With HSE06, we obtain for the (112̄0) facet of Hf₂GaC (R3̄m, No. 166) (d_slab = 6.5 Å) (remark: doubtful: it includes the strain energy of another functional's geometry) a specific surface energy of 2.57 J/m².

With HISS, we obtain for the (100) facet of VMo (Pmmn, No. 59) (d_slab = 9.2 Å) (remark: doubtful: it includes the strain energy of another functional's geometry) a specific surface energy of 3.37 J/m².

Calculations on the (100) facet of FeNbGe₂ (P4/nmm, No. 129) (d_slab = 5.4 Å) with HSE06 (remark: doubtful: it includes the strain energy of another functional's geometry) yield a specific surface energy of 2.14 J/m².

Calculations on the (010) facet of InAl₃AsSb₃ (Cm, No. 8) (d_slab = 6.5 Å) with HSE06 yield a specific surface energy of 0.58 J/m².

With MACE-MPA-0 (machine-learned potential), we obtain for the (10-10) surface of Hf4CN3 (P-3m1) (10.9 Å film) a specific surface energy of 2.09 J/m².

With r2SCAN+SOC, we obtain for the (100) facet of PtPd₄Bi (C2/m, No. 12) (d_slab = 9.3 Å) (remark: doubtful: it includes the strain energy of another functional's geometry) a specific surface energy of 1.05 J/m².

With PBEsol, we obtain for the (110) facet of full-Heusler ZrNi₂In (d_slab = 8.8 Å) a specific surface energy of 1.70 J/m².

With PBEsol, we obtain for the (100) facet of TiNi₃Al₄ (I4/mmm, No. 139) (d_slab = 3.9 Å) a specific surface energy of 1.86 J/m².

With HSE06, we obtain for the (100) surface of Cd5S2Se3 (I-4m2) (4.2 Å film) a specific surface energy of 0.28 J/m².

With r2SCAN, we obtain for the (101̄0) facet of BaPt₃ (R3̄m, No. 166) (d_slab = 5.2 Å) a specific surface energy of 1.35 J/m².

With HSE06, we obtain for the (010) facet of Ba₂SbSnP (P2₁/m, No. 11) (d_slab = 9.2 Å) a specific surface energy of 0.45 J/m².

With PBEsol, we obtain for the (100) facet of Pb₃Sn₂SeTe₄ (I4/mmm, No. 139) (d_slab = 8.9 Å) a specific surface energy of 0.30 J/m².

Calculations on the (100) facet of BaMgAl₂Si (Imm2, No. 44) (d_slab = 9.0 Å) with r2SCAN+D3(BJ) (remark: doubtful: it includes the strain energy of another functional's geometry) yield a specific surface energy of 0.87 J/m².

With LDA (VWN), we obtain for the (100) surface of LaIrAl3 (I4mm) (10.7 Å film) (remark: doubtful: it includes the strain energy of another functional's geometry) a specific surface energy of 1.53 J/m².

Calculations on the (001) facet of Au₂Cu (I4/mmm, No. 139) (d_slab = 21.9 Å) with MACE-MPA-0 (machine-learned potential) yield a specific surface energy of 0.65 J/m².

With HSE06, we obtain for the (110) surface of MnFe4PtNi4 (P4mm) (3.6 Å film) (remark: doubtful: it includes the strain energy of another functional's geometry) a specific surface energy of 1.79 J/m².